When a Vac_Zn-Ga_Zn pair in InGaZnO4 (#10) (cation-ordered structure, total magnetic moment 1 μB for q = +2 and 0 μB for q = +1) is calculated with DD-r2SCAN (remark: one charge is never the lowest (negative U); such values missed their lab check), the relaxation energy in charge state +2, from the equilibrium geometry of charge state +1 is 1.46 eV, the Huang–Rhys factor for lattice relaxation after the charge-state change +1 → +2, evaluated in charge state +2 is 40, the energy of the effective phonon mode at charge +2, 1D configuration coordinate for the +2/+1 transition is 33 meV, the relaxation energy in charge state +1, from the equilibrium geometry of charge state +2 is 1.64 eV, the Huang–Rhys factor for lattice relaxation after the charge-state change +2 → +1, evaluated in charge state +1 is 42 and the energy of the effective phonon mode at charge +1, 1D configuration coordinate for the +2/+1 transition is 36 meV.
When a Vac_N-P_Si pair in β-Si3N4 (N site with Si coordination number 3 and average bond distance 1.74 Å, supercell moment 0 μB for charge +2, 1 μB for charge +1) is calculated with HSE06 hybrid DFT (remark: one charge is never the lowest (negative U); such values missed their lab check), the relaxation energy in charge state +2, from the equilibrium geometry of charge state +1 is 1.93 eV and the relaxation energy in charge state +1, from the equilibrium geometry of charge state +2 is 1.00 eV.
When Sc on Si's site in 3C-SiC (F-43m) (net spin 1 μB at charge 0 and 0 μB at charge -1) is calculated with HSE06 hybrid DFT (remark: such values missed their lab check), the relaxation energy in charge state 0, from the equilibrium geometry of charge state -1 is 0.40 eV, the Huang–Rhys factor for lattice relaxation after the charge-state change -1 → 0, evaluated in charge state 0 is 7.5, the energy of the effective phonon mode at charge 0, 1D configuration coordinate for the 0/-1 transition is 47 meV, the relaxation energy in charge state -1, from the equilibrium geometry of charge state 0 is 0.49 eV, the Huang–Rhys factor for lattice relaxation after the charge-state change 0 → -1, evaluated in charge state -1 is 8.9 and the energy of the effective phonon mode at charge -1, 1D configuration coordinate for the 0/-1 transition is 50 meV.
When Ir on Ga's site in zinc-blende GaP (F-43m) (net spin 1 μB at charge +1 and 0 μB at charge 0) is calculated with HSE06 hybrid DFT (remark: the spin is unsure; such values missed their lab check), the relaxation energy in charge state +1, from the equilibrium geometry of charge state 0 is 0.25 eV, the Huang–Rhys factor for lattice relaxation after the charge-state change 0 → +1, evaluated in charge state +1 is 26, the energy of the effective phonon mode at charge +1, 1D configuration coordinate for the +1/0 transition is 9 meV, the relaxation energy in charge state 0, from the equilibrium geometry of charge state +1 is 0.25 eV, the Huang–Rhys factor for lattice relaxation after the charge-state change +1 → 0, evaluated in charge state 0 is 17 and the energy of the effective phonon mode at charge 0, 1D configuration coordinate for the +1/0 transition is 13 meV.